First-principles data

HSE06-D3(BJ) run on Q³ α-cristobalite SiO2(101) surface (4.9 SiOH nm⁻²), band of the antisymmetric Si-O stretch of O bonded to two Si (one mode per cell) at the reacting site after the step O-SiMe3* + SiCl4 → O-SiCl3* + SiMe3Cl (earlier: SiMe3(NMe2) binds at O-H and loses NMe2 as HNMe2), 1.6 nm² supercell (remark: such values missed their lab check in r2SCAN+rVV10; the product may have lower forms) finished: ν̃_harm = 1153 cm^-1